Cu, dilute Mn impurity by r²SCAN (remark: it replaces Cu) => solution energy relative to the elemental solute 0.08 eV, dissolution energy at saturation 0.26 eV, relaxation volume ΔV_rel 3.4 Å³ per solute atom, magnetic moment m of the solute 3.9 μB
beta-W, dilute Rh impurity by r²SCAN (remark: it replaces W) => solution energy relative to the elemental solute 0.00 eV, relaxation volume ΔV_rel -3.0 Å³ per solute atom, maximum binding energy between the solute and a neighbouring vacancy 0.34 eV
delta-NbN, dilute Se impurity by r²SCAN (remark: it replaces N; with a chemical potential of -1.78 eV for the replaced atom) => solution energy relative to the elemental solute 1.92 eV
TiAl3 (space group I4/mmm), dilute La impurity by r²SCAN (remark: it replaces Ti; with a chemical potential of -1.75 eV for the replaced atom) => solution energy relative to the elemental solute 0.64 eV
Sc5Ge4 (space group Pnma), dilute Sn impurity by r²SCAN (remark: it replaces Ge; with a chemical potential of -0.87 eV for the replaced atom) => solution energy relative to the elemental solute -0.25 eV
Mo2Ga2C (space group P63/mmc), dilute Cu impurity by r²SCAN (remark: it replaces Ga; with a chemical potential of -0.18 eV for the replaced atom) => solution energy relative to the elemental solute 1.20 eV
Ti3Te4 (space group C2/m), dilute Mn impurity by r²SCAN+rVV10 (remark: it replaces Ti; with a chemical potential of -0.99 eV for the replaced atom) => solution energy relative to the elemental solute -0.44 eV
Y6Co2Ga (space group Immm), dilute Cu impurity by r²SCAN (remark: it replaces Ga; with a chemical potential of -1.67 eV for the replaced atom) => solution energy relative to the elemental solute -0.61 eV
Y4C5 (space group Pbam), dilute Fe impurity by r²SCAN (remark: it replaces C; with a chemical potential of -0.58 eV for the replaced atom) => solution energy relative to the elemental solute 2.47 eV
boron carbide (B13C2), dilute Si impurity by r²SCAN (remark: it replaces B; with a chemical potential of -0.02 eV for the replaced atom) => solution energy relative to the elemental solute 0.21 eV
alpha-Ti (space group P63/mmc), dilute Rh impurity by r²SCAN (remark: it replaces Ti) => solution energy relative to the elemental solute -0.95 eV, dissolution energy at saturation 1.05 eV, relaxation volume ΔV_rel -6.1 Å³ per solute atom, maximum binding energy between the solute and a neighbouring vacancy 0.32 eV
TaRhGe (space group Pnma), dilute B substitutional on Ge by r²SCAN (remark: with a chemical potential of -0.69 eV for the replaced atom) => solution energy relative to the elemental solute -0.44 eV